{"formula": "Y8Ge3PSe4", "sg": "R-3m", "xc": "r²SCAN", "plasma frequency ω_p [eV]": 2.83, "square root of the mean-square Fermi velocity [×10⁵ m/s]": 6.95, "ρ_0 × λ [×10⁻¹⁶ Ω m²]": 42.8, "minimum plasma frequency [eV]": 2.74, "ω_p,max [eV]": 2.88, "best-axis ρλ [×10⁻¹⁶ Ω m²]": 41.6}